compound  functional  remark  0 K thermochemical limit for the reaction [eV]
the gas-phase dissociative ionization e⁻ + SeI4 → SeI3 + I⁺ + 2 e⁻  ωB97M-V//ωB97X-D3(BJ)  not checked against measurements  10.76